Crystal & Space group & Functional & Bulk modulus [GPa] \\
\hline
Ti3Ni2Ga & P4/mmm & PET-OMat-S (machine-learned potential) & 129 \\
cubic HfRu2In & Fm-3m, No. 225 & LDA & 220 \\